Calculated properties

alpha-Al₂O₃ in R-3c, Al self-interstitial, q = 0, S = 1/2, approximately C3 symmetry by PBEsol on HSE06 geometries (remark: the state is in doubt) => total spin population on the Al atoms 0.64 electrons, total spin population on the O atoms 0.36 electrons